Computed values

compound, space group, system, functional, result
cinnabar (HgS), P3221, -, "derived from AMSET without the carriers' screening of phonons (r²SCAN's bands fitted to HSE06's, with spin-orbit coupling), and from the phonons' Boltzmann equation (r²SCAN+rVV10)", "figure of merit zT at 600 K and optimal electron doping, with κl scaled from its 300 K value 0.388"
orthorhombic AgCdVO4(121), Pnma, -, r²SCAN+rVV10, ionization potential 6.42 eV
trigonal Ta4MoC4, P3m1, -, r2SCAN, bulk modulus 309 GPa
orthorhombic Tm3B5O12, Pmna, -, Boltzmann equation in r²SCAN, "ratio of coherence conductivity κc to total lattice thermal conductivity κL at room temperature (BTE with the r2SCAN functional) 9.34 %; ⟨Γ/ω⟩ (phonon BTE, r2SCAN, 300 K) 1.08 %; average κL at room temperature (BTE, r2SCAN) 7.52 W m-1 K-1; mean phonon thermal conductivity κph at room temperature and 20 nm grain size calculated with the r2SCAN functional 2.55 W m-1 K-1"
n = 3 Ruddlesden-Popper Ca4Ti3O10, -, -, HSE06, atomic volume 11.6 Å3/atom
monoclinic DySnO3Cl, C2/m, "element: O, site: O3", BSE on r²SCAN, redshift of the first oxygen K-edge peak from the conduction band onset by the Bethe-Salpeter equation 0.4 eV; X-ray linear dichroism (XLD) at the oxygen K edge 3.57 Mb
orthorhombic TbNiGa, Pnma, -, anisotropic Eliashberg theory in r²SCAN, Tc within anisotropic Migdal-Eliashberg theory at the r2SCAN level 1.4 K
Ta3Ni2Si, Fd-3m, -, r2SCAN, atomic volume 14.3 Å3/atom
orthorhombic CaSc2O4 (calcium scandium oxide), Pnma, -, HSE06, ΔEf -3.53 eV per atom
tetragonal Ta4FeGe, P4/mcc, -, r2SCAN, bulk modulus 213 GPa
orthorhombic CaMoO3, -, -, r²SCAN+U+rVV10, G-modulus 84 GPa; elastic modulus (E) 218 GPa
monoclinic V8Mo4Cr, C2/m, -, anisotropic Eliashberg theory in r²SCAN, "superconducting transition temperature from anisotropic Eliashberg theory in r2SCAN, including any correction for spin-orbit coupling 4.3 K"